Simulation summary

## ZnCd3Hg2O6 (Cm, no. 8)
HSE06 results
mean electron mass: 0.23 m_e

## MnC2O6 (R-3, no. 148), ultrathin sheet, 2 monolayers
r2SCAN+rVV10 results
remark: doubtful
mean electron mass: 4.49 m_e

## Rb4AuBr2Cl (P2/m, no. 10)
PBEsol results
remark: doubtful
mean electron mass: 0.61 m_e

## Cs2HfBr2Cl3I (Fmm2)
vdW-DF-cx results
remark: doubtful
mean electron mass: 1.40 m_e

## Sn3GeSSe7 (Cm, no. 8)
r2SCAN results
mean electron mass: 0.43 m_e

## Cs2PtBi2 (Cmcm, no. 63)
PBEsol results
mean electron mass: 0.18 m_e

## Y4ScGa3C4O4 (Pm, no. 6)
r2SCAN results
mean electron mass: 0.48 m_e

## Sn4PtS5Se5 (Cm, no. 8), ultrathin sheet, 1L nanosheet
r2SCAN+D3(BJ) results
remark: doubtful
mean electron mass: 0.46 m_e

## Cs2CdPb (Cmcm, no. 63)
PBEsol results
remark: doubtful: the gap is so narrow that the bands may be inverted
mean electron mass: 0.37 m_e

## BaSr3O8 (Pmm2, no. 25)
MGGAC results
mean electron mass: 1.64 m_e

## BaAlGaB2O7 (R3, no. 146)
PBEsol results
mean electron mass: 0.56 m_e

## Cs4HF2Br (Pmmm, no. 47)
LDA results
mean electron mass: 0.51 m_e

## K5LiSb2 (R-3m, no. 166)
PBEsol results
mean electron mass: 0.14 m_e

## CsRbNa2Cd2O4 (C2)
r2SCAN results
mean electron mass: 0.34 m_e

## AgBC4P4 (P-43m, no. 215)
PBEsol results
mean electron mass: 1.81 m_e

## CdI2-type SiS2 (P-3m1), sheet, 3 layers
r2SCAN+rVV10 results
mean electron mass: 0.27 m_e

## Mg3La3Cu3As5P (P31m, no. 157)
r2SCAN results
mean electron mass: 0.51 m_e

## LaLu3Al4O12 (Im-3m, no. 229)
MS1 results
mean electron mass: 0.48 m_e

## Ba3SrNb2O9 (P-3m1, no. 164)
PBEsol results
remark: doubtful: the result may have an error that comes from the set-up or the analysis
mean electron mass: 0.76 m_e

## Th2S2SeH2 (R-3m, no. 166), ultrathin sheet, 3 monolayers
rVV10 results
mean electron mass: 0.68 m_e

## LiCdI3 (C2/m, no. 12)
r2SCAN+D3(BJ) results
mean electron mass: 0.37 m_e

## magnesium tin nitride (MgSnN2) (I-42d, no. 122)
r2SCAN results
mean electron mass: 0.17 m_e

## SnSi5N8 (F-43m, no. 216)
GLLB-SC results
mean electron mass: 0.49 m_e

## Hf2PtS6 (C2/m, no. 12)
GLLB-SC results
mean electron mass: 1.22 m_e